DFT results

In3GaAs4 (Pmm2), (001) plane strained biaxially by +2%, remaining dimensions unchanged
functional: PBEsol
strain energy per atom: 7.620 meV/atom
half-trace of the in-plane stress tensor (compression negative): 2.369 GPa

SiGe (Pm), +1% isotropic strain within the (001) plane
functional: PBE
a-axis lattice constant: 6.924 angstrom
b: 4.002 angstrom
unit-cell edge length c: 12.95 angstrom
ρ: 3.727 g cm⁻³
mean distance to the closest neighbouring atom: 2.419 angstrom
smallest first-neighbour distance of silicon: 2.372 angstrom